Simulation summary

gadolinium copper oxide GdCu2O4 (I41/a), neutral Gd vacancy (V_Gd), simulation box of 28 atoms
functional: PBEsol
near-Fermi-level density of states (DOS, window half-width ≈ 0.4 eV): 0.345 states/eV per atom
spin polarization near the Fermi level: -2.98 %
total magnetic moment per cell: 20.78 μB
largest local spin magnetic moment μ_spin: 6.875 μB

Ta2VTiHfC5 (Pm)
functional: optB88-vdW
remark: doubtful: it includes the strain energy of another functional's geometry
energy relative to the composition-weighted average of Ti2VTa2C5 and Hf2VTa2C5 in their R3m forms: 10.44 meV atom⁻¹

Au2Cu3 intermetallic (R-3m), (0001) surface, d_slab = 10.7 Å
functional: r²SCAN
average nearest-neighbour interatomic distance: 2.520 Å
slab thickness d between the centres of the outermost atoms: 9.638 Å
shortest interatomic distance: 2.432 Å

europium palladium phosphide EuPdP (P63/mmc), (11-20) surface, d_slab = 6.2 Å
functional: HSE06
remark: doubtful: the cells may be in different spin or electronic states, so their differences needn't come from the stated change
net magnetization: 2.16 μB per atom

Mo2CrWMn2Al2 (P-4m2)
functional: PBEsol+DMFT
maximum long-time d-shell magnetic moment in the paramagnetic phase: 1.626 μB
largest unscreened (instantaneous) d-shell local moment: 2.516 μB
QP mass enhancement: 2.221

niobium vanadium molybdenum boride NbVMo2B4 (Amm2)
functional: r2SCAN+SOC
near-Fermi-level density of states (DOS, window half-width ≈ 0.2 eV): 0.422 states/eV per atom

Cu2ZnSnS4 (I-4)
functional: r2SCAN+rVV10
calculated widest band gap in the vicinity of the Fermi level: 0.452 eV
calculated energy of the lowest unoccupied state relative to the highest occupied state: 0.452 eV

TiLaPO (P4/nmm), Y replacing La (Y_La), 1 out of 8
functional: PET-OMat-S (machine-learned potential)
energy of substitution: 0.13 eV

La4YCu5 (P4/mmm), (110) surface, 10.0 Å film
functional: BLYP
remark: doubtful: it includes the strain energy of another functional's geometry
surface energy per unit area: 0.69 J m-2

Cs2GeAs2 (Ibam), neutral Ge on the As site (Ge_As), 30-site supercell, all Δμ = 0 relative to the elemental phases
functional: PET-OMat-S (machine-learned potential)
E_f: 1.10 eV

SnGe3Te4 (R3m), neutral Ge on the Sn site (Ge_Sn), 32-site supercell, all Δμ = 0 relative to the elemental phases
functional: HSE06
remark: doubtful: it includes the strain energy of another functional's geometry
E_f: 0.34 eV

cesium potassium rhodium fluoride Cs2KRhF6 (Fm-3m), Na replacing K (Na_K), 1 out of 4
functional: r2SCAN+D3(BJ)-ATM
energy of substitution: 0.35 eV

scandium platinum zinc silicide Sc3PtZn3Si2 (P31m), neutral Sc vacancy (V_Sc), 27-site supercell, all Δμ = 0 relative to the elemental phases
functional: PET-OMat-S (machine-learned potential)
E_f: 3.37 eV

MgPt2 intermetallic (I41/amd), Pb replacing Mg (Pb_Mg), 1 out of 8
functional: PBEsol
remark: doubtful
energy of substitution: 1.76 eV

tantalum niobium germanide TaNbGe (Pnma), (001) surface, d_slab = 4.2 Å
functional: r²SCAN
calculated electronic band gap: 0.00 eV

Co3PdNi2 intermetallic (P4/mmm), (110) surface, d_slab = 7.1 Å
functional: r²SCAN
near-Fermi-level density of states (DOS, window half-width ≈ 0.2 eV): 0.905 states/eV per atom
spin polarization near the Fermi level: -67.60 %
largest local spin magnetic moment μ_spin: 2.191 μB

Mn2PtAl3 intermetallic (P4/mmm)
functional: PBEsol+DMFT
calculated electronic band gap: 0.00 eV

In5N2As3 (Cm), Si replacing N (Si_N), 1 out of 6
functional: r²SCAN
near-Fermi-level density of states (DOS, window half-width ≈ 0.4 eV): 0.189 states/eV per atom

yttrium ruthenium zinc carbide YRu2Zn2C (P4/mmm)
functional: HSE12s
K0: 170 GPa

Ga4Al3P7 (R3), As substituting for P (site 3 of 3), 1 in 21
functional: vdW-DF2
energy of substitution: 0.29 eV

InBi2SbTe6, (010) slab, roughly 10 angstroms thick, using the ordered phase's crystallographic axes, outermost antimony atoms replaced by gallium
functional: LDA
workfunction: 4.45 eV

Ge5Si3C6 (Cm), Bi replacing Ge (Bi_Ge) (site 4 of 5), 1 out of 15
functional: PBEsol
energy of substitution: 3.25 eV

RhClI2 (C2/m), 2D form, number of layers: 2
functional: r²SCAN
EA: 4.56 eV

Tm2Ni2Al (Immm)
functional: PBEsol
atomic volume: 17.8 A^3/atom